| Formula | Symmetry | Case | Theory | Cleavage energy Ecl [J m⁻²] |
|---|---|---|---|---|
| GeSSe | P3m1 | sheet, 3 layers | DFT (LDA) | 0.20 |
| Mo1 S1 Se1 | P-3m1 | freestanding sheet, number of layers: 2 | PET-OMAD-S+D3(BJ) (machine-learned potential) | 0.89 |